Computed values

| crystal | symmetry | case | method | geometry-optimised interlayer separation (layers 1 and 2 from the top) [Å] | geometry-optimised interlayer separation (layers 2 and 3 from the top) [Å] | geometry-optimised interlayer separation (layers 3 and 4 from the top) [Å] |
|---|---|---|---|---|---|---|
| Ru2Al3 | I4/mmm | free-standing 1.09 nm thick (110) film, 5 atomic layers | DFT-r2SCAN | 2.164 | 2.174 | 2.174 |